Calculated properties

MgGa2SiN4 [I-42m], holes by r2SCAN + SOC => Seebeck coefficient at 300 K (doping 1e+18 per cm³) 588 μV/K, Seebeck coefficient at 300 K (doping 1e+19 per cm³) 392 μV/K, Seebeck coefficient at 300 K (doping 1e+20 per cm³) 214 μV/K, Seebeck coefficient at 300 K (doping 1e+21 per cm³) 129 μV/K
Mg2HgCdSe4 [I-42m], electrons by HSE06 + SOC => Seebeck coefficient at 300 K (doping 1e+18 per cm³) -258 μV/K, Seebeck coefficient at 300 K (doping 1e+19 per cm³) -96 μV/K, Seebeck coefficient at 300 K (doping 1e+20 per cm³) -25 μV/K